{"formula": "MgZn3O4", "sg": "Cm", "xc": "PET-MAD-S 1.6 (machine-learned potential)", "atomic volume [Å^3/atom]": 11.8}